Simulation summary

Cd3Hg3S5Te [P3m1] / r²SCAN / cell length a: 4.249 Å / lattice parameter c: 20.87 Å
Mg3Cd2Zn2O7 (magnesium cadmium zinc oxide) [Cm], copper at the magnesium position (site 3 of 3), 1 in every 9 substituted / r²SCAN / cell length a: 11.04 Å / cell parameter along the b axis: 3.331 Å / lattice parameter c: 9.854 Å / mean distance between the dopant and its 4 nearest neighbours: 1.990 Å / relative variation of the volume per atom: -0.291 %
Ag3Cu4 [I4mm], Zn substituting for Cu (site 2 of 4), 5% Zn / r²SCAN / cell length a: 2.814 Å / lattice parameter c: 24.88 Å / mean distance between the dopant and its 13 nearest neighbours: 2.701 Å / relative variation of the volume per atom: 0.419 %
velikite (Cu2HgSnS4), magnesium at the copper position, 1 in every 8 substituted / r²SCAN / cell length a: 5.645 Å / lattice parameter c: 10.98 Å / mean distance between the dopant and its 4 nearest neighbours: 2.451 Å / relative variation of the volume per atom: 2.558 %